First-principles data

## SrAuP (space group P-6m2)
HSE06 results
remark: without LO-TO splitting
highest zone-center phonon frequency: 221 cm-1

## monoclinic YNbS4 (space group P2/c), using the LaNbS4 cell parameters
HSE06 results
remark: without LO-TO splitting
highest zone-center phonon frequency: 407 cm-1

## YPt3P (space group P4mm), -1% biaxial strain in the (001) plane
PET-MAD-S 1.6 (machine-learned potential) results
remark: without LO-TO splitting
highest zone-center phonon frequency: 432 cm-1

## RbKCaH4 (space group I4mm)
PBEsol results
remark: without LO-TO splitting
highest zone-center phonon frequency: 1217 cm-1

## rhombohedral LaAuO2 (space group R-3m), (0001) biaxial strain, ε∥ = +1.5%, ε⊥ = 0
MACE-MPA-0 (machine-learned potential) results
remark: without LO-TO splitting
highest zone-center phonon frequency: 576 cm-1

## tetragonal IrRhSn4 (space group P4/mmm)
PET-OMat-S (machine-learned potential) results
remark: without LO-TO splitting
highest zone-center phonon frequency: 167 cm-1

## orthorhombic Cu2GeSe3 (space group Imm2), +0.5% biaxial strain in the (001) plane
PBEsol results
remark: without LO-TO splitting
highest zone-center phonon frequency: 261 cm-1

## hexagonal Mo3Ru5 (space group P-6m2)
PET-OMAD-S (machine-learned potential) results
remark: without LO-TO splitting
highest zone-center phonon frequency: 240 cm-1

## tetragonal RhSn2 (space group I4/mcm)
PBEsol results
remark: without LO-TO splitting
highest zone-center phonon frequency: 233 cm-1

## RbNaBr2 (space group R-3m)
LDA results
remark: without LO-TO splitting
highest zone-center phonon frequency: 163 cm-1

## orthorhombic LaBiAl2O6 (space group Imm2), [100] axis strained by +3%, remaining dimensions unchanged
HSE06 results
remark: without LO-TO splitting
highest zone-center phonon frequency: 746 cm-1

## tetragonal Rh2PdAl (space group P4/mmm)
HISS results
remark: without LO-TO splitting
highest zone-center phonon frequency: 277 cm-1

## monoclinic Rb2CuAgZn2Se4 (space group C2/m), uniaxial strain ε = -1.6% along [100]
PBEsol results
remark: without LO-TO splitting
highest zone-center phonon frequency: 315 cm-1

## trigonal Pb2SnS2Te (space group P-3m1), at p = 6 GPa
r²SCAN results
remark: without LO-TO splitting
highest zone-center phonon frequency: 241 cm-1

## trigonal Cd3HgZn2Te6 (space group P3m1)
r²SCAN results
remark: without LO-TO splitting
highest zone-center phonon frequency: 187 cm-1

## In2TeS4 (space group C2/m), -0.75% biaxial strain in the (001) plane
r2SCAN+D3(BJ) results
remark: without LO-TO splitting
highest zone-center phonon frequency: 355 cm-1